formula	space group	theory	result
orthorhombic Pt6Ti2HfSr3	Cmmm, orthorhombic	AM05	DOS within ~0.4 eV of E_F 0.635 states/eV per atom
Pd3Zn	R-3m	r2SCAN-L	DOS within ~0.4 eV of E_F 0.885 states/eV per atom
Ti2S3Se	C2/m	DFT (LDA)	DOS within ~0.4 eV of E_F 0.320 states/eV per atom
gamma-TiAl	P4/mmm	r2SCAN+D3(BJ)-ATM	DOS within ~0.4 eV of E_F 0.806 states/eV per atom
tetragonal Hf3Te2	I4/mmm, tetragonal	rVV10	DOS within ~0.4 eV of E_F 0.622 states/eV per atom
hexagonal YBC	P-6m2, hexagonal	BEEF-vdW	DOS within ~0.4 eV of E_F 0.134 states/eV per atom
Rh6Cu3Sn2Si	Immm	DFT-PBEsol	DOS within ~0.4 eV of E_F 0.498 states/eV per atom; isotropic shear modulus μ (Hill approximation) 73.98 GPa; Hill-averaged Young's modulus 199.3 GPa; maximum phonon frequency at Γ (simulation cell) 316.9 cm-1; ΔE_mix vs. Fm-3m Rh2CuSi and Fm-3m Rh2CuSn -0.180 meV per atom; Poisson's ratio (Hill) 0.347
trigonal silicon telluride	P-31m, trigonal	hybrid DFT (HSE06)	DOS within ~0.4 eV of E_F 0.265 states/eV per atom